[DFT (PBE)] Cd6 S1 Se1 Te4 [Cm]: E_form = -0.49 eV per atom